DFT results

crystal, symmetry, method, computed band gap Eg [eV], experiment
Ba2AlSbO6, "Fm-3m, No. 225", GW (G0W0@r²SCAN), 3.94, -
scheelite-type RbTcO4, I41/a, DD-r²SCANH with spin-orbit coupling, 7.02, -
LiNbWO6, "R3, No. 146", HSE06 hybrid DFT, 4.33, -
LiBi2Sb, "P4/mmm, No. 123", r²SCAN+rVV10, 0.00, -
RbCdScSe3, "Cmcm, No. 63", HSE06 hybrid DFT, 2.62, -
CsTl7(TeO3)4, P1, DD-RSH-CAM with spin-orbit coupling, 3.79, -
sodium fluoborate (NaBF4), "I-42m, No. 121", HSE06 hybrid DFT, 10.39, -
K3TaSe2S2, "Fmm2, No. 42", an optimally tuned hybrid with spin-orbit coupling, 4.09, -
NaInSe2, "I-42d, No. 122", DD-RSH-CAM with spin-orbit coupling, 3.04, -
KAuPo, "P4/nmm, No. 129", HSE06 hybrid DFT, 0.00, -
BaCuSbSe3, "Cmcm, No. 63", HSE06 hybrid DFT, 1.15, -
BiBr2F, "Immm, No. 71", an optimally tuned hybrid with spin-orbit coupling, 3.39, -
Y4SnGe3O14, R-3m, DD-r²SCANH with spin-orbit coupling, 6.20, -
sodium thioarsenate (Na3AsS4), "I-43m, No. 217", DD-RSH-CAM with spin-orbit coupling, 3.73, -
half-Heusler HfNiSn, F-43m, r²SCAN+rVV10, 0.51, "band gap 0.22 eV (half-Heusler, approximate, undoped)"
KIn2Sn2, "I4/mmm, No. 139", r2SCAN meta-GGA, 0.00, -
RbAgSe, "Cmcm, No. 63", r2SCAN meta-GGA, 2.01, -
TlBiCl4, "P2/c, No. 13", r²SCAN+rVV10, 3.34, -
KCuI2, "I4/mcm, No. 140", HSE06 hybrid DFT, 3.76, -
NaCd(NO2)3, "R3, No. 146", GW (G0W0@r²SCAN), 5.65, -
LiInGeS4, "Imma, No. 74", DD-r²SCANH with spin-orbit coupling, 1.11, -
Cs3Sc3Zr2S10, "Cm, No. 8", HSE06 hybrid DFT, 2.46, -
Sr2HfZrO6, "I4/m, No. 87", r2SCAN meta-GGA, 4.44, -
NaAg3O2, "Ibam, No. 72", DD-r²SCANH with spin-orbit coupling, 2.07, -